First-principles data

a free-standing (101) film of 8 cation layers cut from polar orthorhombic (Pca21) HfO2, polar axis c, with 3 H2O taken up on each face per 36 Å² cell / r2SCAN+rVV10 (remark: not checked against measurements; includes the effect of the field from its faces' net charge; it may have no barrier to the lower form; only metastable) / excess normal force per unit width per face along the 5.01 Å cell edge (positive in tension) -1.18 N/m / surface excess stress per side of the slab, at right angles to the 5.01 Å cell axis (negative if compressive) -0.41 N/m / magnitude of the excess shear stress per face along the 5.01 Å cell edge 0.67 N/m